Calculated properties

rhombohedral LaAlO3 in R-3c, Ag on Al's site / DFT-HSE06 (remark: less sure for a partly filled d or f shell; r2SCAN misplaces the host's 4f levels; the host's gap may be too narrow) / charge-state transition level (0/−1) referenced to the VBM 2.30 eV / charge-state transition level (0/−1) under the CBM 3.18 eV / charge-state transition level (−1/−2) referenced to the VBM 3.04 eV / charge-state transition level (−1/−2) under the CBM 2.44 eV
Hf$_{0.5}$Zr$_{0.5}$O$_{2}$:Ti (Pca2₁, Ti on 12.5% of cation sites), (111) film at -2% biaxial strain, one quasi-random Hf14Zr14Ti4O64 cell, uniform polarization reversal through the tetragonal structure / DFT-PBEsol (remark: not checked against measurements; the tetragonal structure is distorted) / switching barrier E$_{b}$ 38.9 meV per formula unit / energy difference between the reversed and initial states at fixed dopant positions -1.0 meV per formula unit / half the switched polarization along c 59.6 μC/cm2
initially bare Ru(10-10), after adsorbing 17.4 H per nm², 0.92 nm² cell / r²SCAN+rVV10 (remark: from a provisional projection; r2SCAN+rVV10's magnetism here may be an artefact) / average back-bond ICOHP to Ru before surface modification (bonds that stay intact, surface Ru that receives 2 added H) -1.56 eV / mean ICOHP per intact Ru–Ru back bond in the modified surface, surface Ru carrying 2 added H -1.48 eV
F-43m AlAs with [Cd_Al] = 1.4×10²¹ cm⁻³ (6.25% of Al sites), periodic array of neutral dopants, at the undoped r2SCAN lattice, no spin-orbit coupling / DFT-r2SCAN (remark: not checked against measurements) / rms hole–defect scattering matrix element of the dopant multiplied by supercell volume Ω, for q = 0.78 Å⁻¹ at 0.18 eV from the valence band maximum 110 eV Å³
bare germanium (100) with p(2×2) dimer buckling, one impact of a neutral 15 eV Ar atom, incident along the normal, aimed at a point 0.1 Å from the middle of the widest gap between the top atoms, on a line that passes 1.88 Å from Ge 1.6 Å below the top and 0.26 Å from Ge 3.0 Å below the top, slab at 0 K, depths below the host's highest atom, negative above it / r²SCAN molecular dynamics (remark: one trajectory, not a mean) / slab kinetic energy at 220.3 fs 1.63 eV / slab kinetic energy at 556.3 fs 3.04 eV
α-AlF$_{3}$ (01-12) surface with one additional AlF$_{3}$ unit on it, ligand transfer F* + TiCl4 → Cl* + TiFCl3, which hands Cl to the added Al atom (originally bonded to 5 F; already with 2 Cl in place of as many F), 1.92 nm² cell / rev-vdW-DF2//r²SCAN+rVV10 (remark: not checked against measurements) / reactant adsorption energy before reaction (negative means binding) -1.29 eV
bare W(110) surface, band of the rock of CH2 bonded to C and Ru (mixed with the rock of CH3 bonded to C; twist of CH2 bonded to C and Ru; the lower in wavenumber of 2 such; one mode per cell) at the reacting site after the step Ru(dmbd)(CO)3 → Ru(dmbd)(CO)2* + CO* (dmbd = 2,3-dimethylbutadiene), 1.1 nm² cell / rev-vdW-DF2 (remark: not checked against measurements; the product may have lower forms) / I$_{IR}$ per cell (E ⊥ surface) 0.2 km/mol
reaction ScCp2Cl* → ScCp2* + Cl* on Al/Sc-terminated Al3Sc(111) precovered with 2.5 (Cp) per nm², 2.03 nm² cell / harmonic transition-state theory on r²SCAN+rVV10//rev-vdW-DF2 (remark: the same calculation in rev-vdW-DF2 missed its lab check on clean surfaces' barriers; the surface itself rearranges; any barrier to entering the layer is left out; may be too fast, as any rise to the separated fragments isn't counted) / log10 γ (reaction probability per gas-phase collision with the surface, no blocking by the layer, 300 °C) -4.4
FE Hf$_{0.5}$Zr$_{0.5}$O$_{2}$(111) (Pca2_1) between (111)-oriented iridium plates with no voltage across them, 6 cation planes thick, ordered alloy, fcc Ir strained to fit the film, abrupt single-domain model, polarization counted from cubic fluorite, with 1/2 O removed for each outermost cation at its top interface, polarized away from the top interface / r²SCAN+rVV10 (remark: not checked against measurements) / Δ(E$_{CBM}$ − E$_{F}$) at the top interface relative to the stoichiometric termination -0.15 eV
out-diffusion of H at Si-terminated MnP-structured RhSi(011), axes b < a < c, the most weakly bound atom of an adsorbed layer of 10.1 H atoms/nm² (8 per cell), with the others left on the surface, from its most stable site up to 2.15 Å deep to that on the surface, no tunneling / r²SCAN+rVV10 + harmonic transition-state theory on rescaled rev-vdW-DF2 geometries and vibrations (remark: not checked against measurements) / log10 of the rate coefficient in 1/s at 200 °C 11.4 / log10 of the rate coefficient in 1/s at 300 °C 11.7 / log10 of the rate coefficient in 1/s at 400 °C 11.9
a-InGaO (In:Ga = 2:1), Ga atom (bonded to 5 O; to 4 O without the defect; 2.42 Å from the defect) at interstitial H (charge -1; as a hydroxyl; nearest metals In at 2.4 Å, Ga at 2.4 Å, In at 2.6 Å, In at 2.6 Å and In at 3.1 Å) / DFT-r2SCAN (remark: such values missed their lab check; a learned potential made the glass; metals trap two of the electrons, and in HSE06 such forms are almost never as stable as charge +1; includes a lasting rearrangement of the glass) / quadrupole interaction constant C_Q of the ⁷¹Ga nucleus 18.4 MHz / quadrupolar asymmetry parameter η$_{Q}$ 0.27
amorphous ZrF4, ligand transfer F* + SiHCl(CH3)2 → Cl* + SiHF(CH3)2, which hands Cl to a top Zr atom (originally bonded to 6 F), 1.39 nm² cell / HSE06-D3(BJ)//r²SCAN+rVV10 (remark: r2SCAN+rVV10 missed its lab check on barriers; one site of one small amorphous model) / energy barrier from the adsorbed state 0.82 eV / transition state energy with respect to the separated reactants 0.06 eV / reverse activation barrier relative to the adsorbed products 0.89 eV / largest cumulative energy rise from any state to a later one on the reaction and desorption pathway 0.82 eV